ordered Hf0.25Zr0.75O2 (P1, #1) (+1.5% biaxial strain in the (001) plane, other dimensions held) was studied in PBEsol, where its hole mass (harmonic mean over directions) equals 1.819 m_e, its energy relative to the unstrained cell equals 7.457 meV/atom and its mean in-plane stress, positive in tension equals 7.497 GPa.
Within PBEsol+DMFT, Mg2PdO3 (Immm) (+2.25% shear strain between [100] and [010]) is found to have a largest lasting moment of a d shell in the paramagnet of 1.621 μB and a largest instantaneous moment of a d shell of 1.712 μB.